Computed values

r2SCAN+rVV10 gives hessite (Ag2Te) a density of 8.07 g/cm³, an energy above competing phases of -30 meV/atom and a cohesive energy of 3.03 eV/atom. When it is measured, the density is 8.35 g/cm³ (hessite, orthorhombic, calculated from X-ray cell) and the cohesive energy is 2.82 eV per atom (heats of formation).

r2SCAN predicts that Gd2Mo3O12 (P-421m) has a mean surface energy of the equilibrium shape of 0.50 J/m², a share of the equilibrium shape on its main form of face of 67 %, a flatness of the equilibrium shape of 1, an elongation of the equilibrium shape of 1.13, a sphericity of the equilibrium shape of 0.89 and a formation energy of a 5 nm particle of -2.617 eV per atom.

r2SCAN gives Be2BPN4 (No. 121) a shear modulus of 243 GPa and a Young's modulus of 566 GPa.

r2SCAN gives Eu3Al2Si3O12 (Ia-3d) (remark: the magnetic order is undecided) a net moment of 1.05 μB/atom.

r2SCAN predicts that Ni3Ir2Zn4GeSb (No. 156) (remark: the magnetic order is undecided) has a largest atomic moment of 0.38 μB, a magnetisation of 0.07 T, a size of the spin polarisation at Fermi level of 37 % and a lead of parallel spins over the best other order of 1 meV per magnetic atom.

RPBE gives TlCo3O6 (001) (No. 63) (remark: relaxed again to a c axis 19% longer than its try's) an adsorption energy of O by RPBE of 3.32 eV, an adsorption energy of Cl by RPBE of 0.37 eV and an adsorption energy of O less that of Cl by RPBE of 2.95 eV.

r2SCAN predicts that TiTa2O7 (001) (No. 2) has a surface energy of 0.70 J/m2.

r2SCAN predicts that PdZr7W16O64 (No. 146) has a density of 5.11 g/cm³, an energy above competing phases of 61 meV/atom and a cohesive energy of 6.54 eV/atom.